We ran r2SCAN+rVV10 on Nb₂PdS₆ (space group C2/m) and found that its mean Bader charge (Pd) is 0.30 e, its mean Bader charge (Nb) is 1.94 e and its mean Bader charge (S) is -0.70 e. We ran DFT (r2SCAN) on Ba₂CuGe₃Pt₄ (space group P4̄m2) and found that its electrons per atom (filled shells, Ge 4s) is 1.6, its band centre from the Fermi level (filled shells, Ge 4s) is -8.80 eV, its electrons per atom (filled shells, Ge 4p) is 3.0 and its band centre from the Fermi level (filled shells, Ge 4p) is -3.56 eV. When CmOCl (space group P4/nmm) is calculated with r2SCAN shifted to the HSE06 gap, the refractive index at long wavelengths is 2.03, the electronic permittivity is 4.13, the refractive index at 589 nm is 2.06, the birefringence at long wavelengths is 0.035, the birefringence at 589 nm is 0.037 and the Abbe number is 46. We ran DFT (r2SCAN) on La2Cu2Al3 (space group C2/m) and found that its energy of formation is -0.41 eV/atom.